Calculated properties

r2SCAN+rVV10 run on LaTeCl (space group Pmmn) finished: magnetic moment per atom = 0.0 μB/atom
r2SCAN+rVV10 run on Pu1 Sb1 Zr1 (space group #139) finished: magnetic moment per atom = 2.1 μB/atom
r2SCAN+rVV10 run on Ge1 Pb1 S3 (space group #14) finished: magnetic moment per atom = 0.0 μB/atom
r2SCAN run on Al1 Au6 C1 Mo2 (space group #25) finished: magnetic moment per atom = 0.0 μB/atom